InGaZnO4 (amorphous), O atom (bonded to 1 Ga and 2 Zn; 2.68 Å from the defect) at an O vacancy holding two H (charge 0; as two H on metals; the missing O was bonded to 1 Ga and 2 Zn; nearest metals Zn at 1.5 Å, Zn at 2.7 Å, Zn at 2.8 Å, Zn at 3.5 Å and Ga at 3.5 Å) by r2SCAN (remark: such values missed their lab check; a learned potential made the glass; the structure isn't a minimum in HSE06; includes a lasting rearrangement of the glass) => ¹⁷O C_Q -4.07 MHz, electric field gradient asymmetry parameter 0.86